| Formula | System | Method | Remark | Result |
|---|---|---|---|---|
| α-cristobalite SiO2(101) with 4.9 single silanols per nm² | O atom (in C2H6GaO3; bonded to C and O) of the adsorbed product of the step O-GaMe2* + O3 → O-GaMe(OOOMe)* (earlier: GaMe3 binds at O-H and loses Me as CH4), coverage 0.61 per nm² | HSE06 ΔSCF on r2SCAN+rVV10 geometries | its lab check passed, but had no case like this; the product may have lower forms | O 1s binding energy (referenced to the vacuum level of the adsorbate-free surface, calibrated to one measured line) 539.07 eV; O 1s core-level shift with respect to the substrate line 1.12 eV |
| bare non-crystalline Al₂O₃ | surface O atom (bonded to 2 Al, and to Al of the adsorbate; 0.2 Å above the adsorbate-free surface's top heavy atom) beside intact adsorbed AlCl3, adsorbate coverage of 0.90 per nm² | HSE06 ΔSCF on r2SCAN+rVV10 geometries | its lab check passed, but had no case like this; one small patch, and a learned potential made the glass; partly dissociated, with a bond stretched by over 18%; a bond of the surface opens | O 1s binding energy (referenced to the vacuum level of the adsorbate-free surface, calibrated to one measured line) 537.20 eV; O 1s core-level shift with respect to the substrate line 0.38 eV |
| clean monoclinic HfO₂(001) slab | surface O atom (bonded to 2 Hf; accepting an H bond from O; level with the adsorbate-free surface's top heavy atom) beside intact adsorbed H2O2, adsorbate coverage of 0.95 per nm² | HSE06 ΔSCF on r2SCAN+rVV10 geometries | its lab check passed, but had no case like this; the surface is metastable, as it has a lower form; at best metastable, as a reacted form is lower; a bond of the surface opens | O 1s binding energy (referenced to the vacuum level of the adsorbate-free surface, calibrated to one measured line) 535.38 eV; O 1s core-level shift with respect to the substrate line -0.67 eV |
| clean monoclinic ZrO₂(1̄11) slab | surface O atom (bonded to 2 Zr, and to Ti of the adsorbate; level with the adsorbate-free surface's top heavy atom; one of 2 alike) beside the adsorbed product of the step TiCl3* → TiCl2* + Cl* (earlier: TiCl4 dissociates at its bond to Cl), adsorbate coverage of 0.75 per nm² | HSE06 ΔSCF on r2SCAN+rVV10 geometries | its lab check passed, but had no case like this; the product may have lower forms | O 1s binding energy (referenced to the vacuum level of the adsorbate-free surface, calibrated to one measured line) 535.94 eV; O 1s core-level shift with respect to the substrate line 0.76 eV |
| wurtzite ZnO(101̄0) face after fluorination to 11.9 F atoms per nm² | surface O atom (bonded to 4 Zn; 1.7 Å below the adsorbate-free surface's top heavy atom) beside reacted B2H6 (rearranged), adsorbate coverage of 0.75 per nm² | PBEsol ΔSCF on r2SCAN+rVV10 geometries | its lab check passed, but had no case like this; the surface is metastable, as it has a lower form; other products may be lower | O 1s binding energy (referenced to the vacuum level of the adsorbate-free surface, calibrated to one measured line) 537.16 eV; O 1s core-level shift with respect to the substrate line -0.03 eV |
| bixbyite-phase In₂O₃(111) after hydroxylation, with 3.4 OH/nm² in bridging positions | surface O atom (bonded to Mo of the adsorbate; 3.5 Å above the adsorbate-free surface's top heavy atom) beside reacted MoF6 (split into F5MoO (with O from the slab, on In) and F (on In)), adsorbate coverage of 0.56 per nm² | r2SCAN ΔSCF on r2SCAN+rVV10 geometries | its lab check passed, but had no case like this; other products may be lower; less sure, as electrons probably drifted into a level that the hole pulls down | O 1s binding energy (referenced to the vacuum level of the adsorbate-free surface, calibrated to one measured line) 536.35 eV; O 1s core-level shift with respect to the substrate line 2.48 eV; final-state contribution to the O 1s core-level shift relative to the substrate peak 0.01 eV |
| F-terminated Si(100)-(2×1) (one F per dimer atom) | O atom (bonded to C and Al, and to Si of the surface) of intact adsorbed AlMe2(OiPr), adsorbate coverage of 0.85 per nm² | PBEsol ΔSCF on r2SCAN+rVV10 geometries | its lab check passed, but had no case like this; at best metastable, as a reacted form is lower | O 1s binding energy (referenced to the vacuum level of the adsorbate-free surface, calibrated to one measured line) 538.87 eV |
| hydroxylated anatase TiO2(001), with 4.7 terminal OH per nm² | surface O atom (bonded to H and 2 Ti; 0.9 Å below the adsorbate-free surface's top heavy atom) beside reacted MeSO3H (split into CH3O3S (on Ti) and H (on O)), coverage 0.78 per nm² | r2SCAN ΔSCF on r2SCAN+rVV10 geometries | its lab check passed, but had no case like this; the real surface's full reconstruction is left out; other products may be lower | O 1s binding energy (referenced to the vacuum level of the adsorbate-free surface, calibrated to one measured line) 537.00 eV; O 1s core-level shift with respect to the substrate line 1.35 eV; initial-state O 1s chemical shift referenced to the substrate signal 0.08 eV; final-state contribution to the O 1s core-level shift relative to the substrate peak 1.27 eV |
| bare β-Ga2O3(010) | surface O atom (bonded to 2 Ga, and to Al of the adsorbate; level with the adsorbate-free surface's top heavy atom) beside reacted AlMe3 (split into C2H6Al (on Ga and O) and CH3 (on Ga)), coverage 0.73 per nm² | PBEsol ΔSCF on r2SCAN+rVV10 geometries | its lab check passed, but had no case like this; the surface is metastable, as it has a lower form; other products may be lower | O 1s binding energy (referenced to the vacuum level of the adsorbate-free surface, calibrated to one measured line) 536.88 eV; O 1s core-level shift with respect to the substrate line 0.45 eV |
| amorphous InGaZnO₄ surface at a coverage of 6.9 OH per nm² | surface O atom (bonded to Zn and Ga, and to Si of the adsorbate; 0.5 Å below the adsorbate-free surface's top heavy atom) beside intact adsorbed SiH2(NHtBu)2, adsorbate coverage of 0.43 per nm² | PBEsol ΔSCF on r2SCAN+rVV10 geometries | its lab check passed, but had no case like this; one small patch, and a learned potential made the glass; the surface is metastable, as it has a lower form; a bond of the surface opens | O 1s binding energy (referenced to the vacuum level of the adsorbate-free surface, calibrated to one measured line) 535.54 eV; O 1s core-level shift with respect to the substrate line 0.90 eV |